Simulation summary

HSE06 on r2SCAN geometries run on interstitial Ga in amorphous ZrO₂, defect charge +1, EF at mid-gap, mean over cells (lowest-energy site in each) (remark: not checked against measurements; a learned potential made the glass) finished: solution energy (against a free Ga atom) = -2.48 eV
DFT-r2SCAN run on cubic Al1 Sc1 in #221, Y atom occupying a Sc lattice site (Y_Sc), element-rich limits at μi = μi(pure element) or where a vacancy formation energy reaches zero, other compounds neglected (remark: not checked against measurements) finished: solution energy (Sc-rich, Y from bulk Y) = 0.26 eV, solution energy (Al-rich, Y from bulk Y) = -0.72 eV
optB86b-vdW on r2SCAN geometries run on tetragonal N5 Ta4 in #87, Au atom occupying a Ta lattice site (Au_Ta), element-rich limits at μi = μi(pure element) or where a vacancy formation energy reaches zero, other compounds neglected (remark: not checked against measurements) finished: solution energy (Ta-rich, Au from bulk Au) = 6.49 eV, solution energy (N-rich, Au from bulk Au) = 3.94 eV
RPBE on r2SCAN geometries run on Ta5N6 in P63/mcm, interstitial La (remark: not checked against measurements) finished: solution energy (against bulk La) = 2.49 eV
optB86b-vdW on r2SCAN geometries run on tetragonal Al3 Ru2 in #139, Ir atom occupying a Ru lattice site (Ir_Ru) (remark: not checked against measurements) finished: solution energy (against bulk Ir and bulk Ru) = -0.69 eV
DFT-r2SCAN run on NiSi2 in Fm-3m, Sb on Ni's site (remark: not checked against measurements) finished: solution energy (against bulk Sb and bulk Ni) = 6.15 eV
DFT-r2SCAN run on hexagonal N1 Ta1 in #189, Al atom occupying a Ta lattice site (Al_Ta), lowest-energy inequivalent site, rich limits bounded by the elemental phases or spontaneous vacancy formation, competing compounds not considered (remark: not checked against measurements; may not be converged with the cell's size) finished: solution energy (Ta-rich, Al from bulk Al) = 1.43 eV, solution energy (N-rich, Al from bulk Al) = -1.27 eV
RPBE on r2SCAN geometries run on TaC in Fm-3m, Cr on Ta's site, rich limits set by the pure elements or spontaneous vacancies, ignoring other compounds (remark: not checked against measurements) finished: solution energy (Ta-rich, Cr from bulk Cr) = 0.72 eV, solution energy (C-rich, Cr from bulk Cr) = 0.30 eV
r2SCAN+rVV10 on rescaled r2SCAN geometries run on trigonal C1 W2 in #162, N bound to the C vacancy, most favorable of the nonequivalent C sites, N in 6-fold W coordination, counting the cost of creating the vacancy, chemical potentials of N from gaseous N₂ and of C from its elemental phase (remark: not checked against measurements) finished: solution energy (without zero-point energy) = -0.24 eV, solution energy (with zero-point energy from r2SCAN) = -0.22 eV
PBEsol on rescaled r2SCAN geometries run on hexagonal Si3 Ti5 in #193, B bound to the Ti vacancy, the lowest of the inequivalent Ti sites, B next to 1 Si and 8 Ti, one Si atom moved from its own site to a site of Ti, including the vacancy's formation, B taken from B2H6 with release of H2, removed Ti referred to the pure element (remark: not checked against measurements; a site further from the vacancy may bind it more) finished: solution energy (without zero-point energy) = 2.66 eV, solution energy (with zero-point energy from r2SCAN) = 2.30 eV
r2SCAN+rVV10 on rescaled r2SCAN geometries run on tetragonal N3 Nb4 in #139, B bound to the N vacancy, lowest-energy N site, B with 6 Nb neighbours, incl. vacancy formation energy, B from B₂H₆ with H₂ as by-product, μ(N) from elemental N (remark: not checked against measurements; a site further from the vacancy may bind it more) finished: solution energy (without zero-point energy) = 1.93 eV, solution energy (with zero-point energy from r2SCAN) = 1.62 eV
r2SCAN+rVV10 on rescaled r2SCAN geometries run on trigonal N1 V2 in #162, interstitial F (Fᵢ), F absorbed from F₂ gas into its preferred site, coordinated to 6 V and 8 N (remark: not checked against measurements) finished: solution energy (without zero-point energy) = -0.81 eV, solution energy (with zero-point energy from r2SCAN) = -0.79 eV
DFT-r2SCAN run on cubic Ru1 Si1 in #221, Fe atom occupying a Ru lattice site (Fe_Ru) (remark: not checked against measurements) finished: solution energy (against bulk Fe and bulk Ru) = 1.13 eV
DFT-r2SCAN run on one Co atom inserted into an a-C:H network containing 36% hydrogen, defect charge -1, EF at mid-gap, mean over cells (lowest-energy site in each) (remark: not checked against measurements; the glass is a bond-switching model; charge or spin leaves the guest in some cells; the glass settled further in some cells) finished: solution energy (against bulk Co) = 2.26 eV, solution energy (against a free Co atom) = -2.36 eV
PBEsol on r2SCAN geometries run on NbC in Fm-3m, interstitial Au (remark: not checked against measurements; the ideal crystal is unstable in this method; it pushes an atom of C off its site) finished: solution energy (against bulk Au) = 8.37 eV
optB86b-vdW on r2SCAN geometries run on hexagonal Al1 C1 V2 in #194, interstitial Os (Osᵢ) (remark: not checked against measurements) finished: solution energy (against bulk Os) = 3.27 eV